PBEsol predicts that ordered Hf<sub>0.25</sub>Ti<sub>0.25</sub>Zr<sub>0.5</sub>O<sub>2</sub> (P-1) (remark: doubtful: it includes the strain energy of another functional's geometry) has an enthalpy of mixing ΔH<sub>mix</sub> from the P21/c end members HfZrO<sub>4</sub> and TiZrO<sub>4</sub> of 8.733 meV per atom.